{"formula": "Mg2ZnI6", "sg": "C2/m", "case": "on the lattice of Mg2CdI6", "xc": "SCAN0", "theoretical direct band gap [eV]": 4.500}
{"formula": "B₂PAs", "sg": "P4̄m2", "xc": "DD-RSH-CAM", "theoretical direct band gap [eV]": 1.998}
{"formula": "ordered Zn₀.₅Cd₀.₅At₂", "sg": "P222₁", "case": "[010], [001] shear strain component = +3.6%", "xc": "r2SCAN+D3(BJ)", "theoretical direct band gap [eV]": 2.020}
{"formula": "GaAl₅P₆", "sg": "P4̄m2", "case": "under 2 GPa pressure", "xc": "HSE06 hybrid DFT", "theoretical direct band gap [eV]": 2.244}
{"formula": "ZrPt₂S₅Se", "sg": "Cm", "xc": "DSH", "theoretical direct band gap [eV]": 1.476}
{"formula": "BaSrSe2O6", "sg": "R-3", "case": "+1% uniaxial strain along [1-100]", "xc": "r2SCANh", "theoretical direct band gap [eV]": 5.786}
{"formula": "Ba2SrF6", "sg": "Immm", "xc": "WC", "theoretical direct band gap [eV]": 6.820}
{"formula": "ordered Sr₀.₅Ca₀.₅O", "sg": "I4₁/amd", "case": "uniaxial [110] strain of +3%", "xc": "HSEsol", "theoretical direct band gap [eV]": 4.838}